Calculated properties

crystal, space group, functional, density of electronic states g(E) within roughly 0.4 eV on either side of the Fermi level [states/eV per atom]
AgAl6, C2/m, LDA (VWN), 0.381